Calculations on P in an interstitial position (Pᵢ) in cubic ordered Mg₀.₁₂₅Zn₀.₈₇₅Se (space group F-43m, No. 216) (ordered phase of the alloy) with HSE06 hybrid DFT (remark: a lower state may be missing; the guest may have taken a host atom's site; the host's gap may be too narrow; this method missed its lab check) yield a transition level above valence band (+3/+1) of 0.31 eV and a transition level below conduction band (+3/+1) of 2.19 eV.
With r2SCAN+rVV10, we obtain for a single Mg adatom at a close-packed step of Pt(100) (remark: the program warned about an electronic state) a distance to the nearest Pt atom (at the step's foot) of 2.63 Å, a Bader charge (at the step's foot) of 1.56 e and a magnitude of its Hirshfeld spin moment (at the step's foot) of 0.00 μB.
Calculations on the Zn–Zn complex (Zn_Si–Zn_Si) in diamond cubic Si (overall spin moment 2 μB when the defect charge is 0, 1 μB when it is -1) with HSE06 hybrid DFT (remark: the spin is unsure; such energies were too low in their lab check) yield a vertical emission energy if radiative (electron capture at charge 0) of 0.79 eV, a vertical photoionization energy (electron release from charge -1) of 0.90 eV, a vertical emission energy if radiative (hole capture at charge -1) of 0.24 eV and a vertical photoionization energy (hole release from charge 0) of 0.35 eV.
With r2SCAN meta-GGA, we obtain for Li in an interstitial position (Liᵢ) in cubic Nb (space group Im-3m, No. 229) (remark: not checked against measurements) a solution energy (against bulk Li) of 3.34 eV.